Calculated properties

According to scalar-relativistic MP2, a pair of neutral He and Sr atoms in vacuum (lowest electronic state found, relative to the separated-atom limit) (remark: not checked against measurements) has a pair interaction energy at an interatomic distance of 0.07 Å of 9116.7 eV, a pair interaction energy at an interatomic distance of 0.1 Å of 5342.6 eV, a pair interaction energy at an interatomic distance of 0.125 Å of 3714.3 eV, a pair interaction energy at an interatomic distance of 0.15 Å of 2695.9 eV, a pair interaction energy at an interatomic distance of 0.2 Å of 1556.4 eV and a pair interaction energy at an interatomic distance of 0.25 Å of 992.8 eV. According to scalar-relativistic PBE0, a pair of neutral S and Rb atoms in vacuum (lowest electronic state found, relative to the separated-atom limit) (remark: not checked against measurements) has a pair interaction energy at an interatomic distance of 1.1 Å of 80.76 eV, a pair interaction energy at an interatomic distance of 1.2 Å of 52.99 eV, a pair interaction energy at an interatomic distance of 1.3 Å of 34.90 eV, a pair interaction energy at an interatomic distance of 1.4 Å of 23.22 eV, a pair interaction energy at an interatomic distance of 1.5 Å of 15.73 eV and a pair interaction energy at an interatomic distance of 1.6 Å of 10.55 eV. According to scalar-relativistic LDA, a pair of neutral N and In atoms in vacuum (lowest electronic state found, relative to the separated-atom limit) (remark: not checked against measurements) has a pair interaction energy at an interatomic distance of 1 Å of 49.72 eV, a pair interaction energy at an interatomic distance of 1.1 Å of 30.05 eV, a pair interaction energy at an interatomic distance of 1.2 Å of 17.49 eV, a pair interaction energy at an interatomic distance of 1.3 Å of 9.461 eV, a pair interaction energy at an interatomic distance of 1.4 Å of 4.401 eV and a pair interaction energy at an interatomic distance of 1.5 Å of 1.318 eV. According to scalar-relativistic LDA, a pair of neutral As and Tc atoms in vacuum (lowest electronic state found, relative to the separated-atom limit) (remark: not checked against measurements) has a pair interaction energy at an interatomic distance of 2.2 Å of -4.365 eV. According to scalar-relativistic ωB97M-V, an isolated pair of neutral Li and Hf atoms (lowest electronic state found, relative to the separate atoms) (remark: not checked against measurements) has a pair interaction energy at an interatomic distance of 0.125 Å of 9118.0 eV, a pair interaction energy at an interatomic distance of 0.15 Å of 6518.7 eV, a pair interaction energy at an interatomic distance of 0.2 Å of 3609.2 eV, a pair interaction energy at an interatomic distance of 0.25 Å of 2181.0 eV, a pair interaction energy at an interatomic distance of 0.3 Å of 1416.6 eV and a pair interaction energy at an interatomic distance of 0.35 Å of 966.9 eV. At the scalar-relativistic LDA level, a pair of neutral Be and Cs atoms in vacuum (lowest electronic state found, relative to the separated-atom limit) (remark: not checked against measurements) shows a pair interaction energy at an interatomic distance of 0.125 Å of 9991.7 eV, a pair interaction energy at an interatomic distance of 0.15 Å of 7298.5 eV, a pair interaction energy at an interatomic distance of 0.2 Å of 4284.9 eV, a pair interaction energy at an interatomic distance of 0.25 Å of 2687.4 eV, a pair interaction energy at an interatomic distance of 0.3 Å of 1777.9 eV and a pair interaction energy at an interatomic distance of 0.35 Å of 1237.8 eV. At the scalar-relativistic r²SCAN level, an isolated pair of neutral K and Co atoms (lowest electronic state found, relative to the separate atoms) (remark: not checked against measurements) shows a pair interaction energy at an interatomic distance of 0.5 Å of 981.1 eV, a pair interaction energy at an interatomic distance of 0.6 Å of 529.8 eV and a pair interaction energy at an interatomic distance of 0.7 Å of 287.0 eV. At the scalar-relativistic MP2 level, a pair of neutral Mn and Mo atoms in vacuum (lowest electronic state found, relative to the separated-atom limit) (remark: not checked against measurements; less sure, as one determinant describes the pair poorly; far from CCSD(T), as second order isn't enough) shows a pair interaction energy at an interatomic distance of 1.6 Å of -4.285 eV.